Simulation summary

Q: What does r2SCAN+rVV10 give for Cs4SnBr6 [R-3c]?
A: The vibrational free energy at 50 K is 10 meV per atom, the vibrational free energy at 100 K is -2 meV per atom, the vibrational free energy at 200 K is -41 meV per atom, the vibrational free energy at 298 K is -93 meV per atom, the vibrational free energy at 600 K is -296 meV per atom and the vibrational free energy at 1000 K is -626 meV per atom.

Q: What does r2SCAN meta-GGA give for CaZn13 [Fm-3c]?
A: The vibrational free energy at 50 K is 26 meV per atom, the vibrational free energy at 100 K is 21 meV per atom, the vibrational free energy at 200 K is 0.0 meV per atom, the vibrational free energy at 298 K is -33 meV per atom, the vibrational free energy at 600 K is -178 meV per atom and the vibrational free energy at 1000 K is -429 meV per atom.

Q: What does r2SCAN meta-GGA give for Na5Ho4Si4O16F [I-4]?
A: The vibrational free energy at 50 K is 72 meV per atom, the vibrational free energy at 100 K is 71 meV per atom, the vibrational free energy at 200 K is 61 meV per atom, the vibrational free energy at 298 K is 44 meV per atom, the vibrational free energy at 600 K is -43 meV per atom and the vibrational free energy at 1000 K is -213 meV per atom.

Q: What does r2SCAN meta-GGA give for KCuSe [P63/mmc]?
A: The vibrational free energy at 50 K is 23 meV per atom, the vibrational free energy at 100 K is 17 meV per atom, the vibrational free energy at 200 K is -7 meV per atom, the vibrational free energy at 298 K is -43 meV per atom, the vibrational free energy at 600 K is -197 meV per atom and the vibrational free energy at 1000 K is -461 meV per atom.